Computed values

[PBE] hexagonal MgZnO2 in P-6m2: hole effective mass m_h* harmonically averaged over directions = 1.034 m₀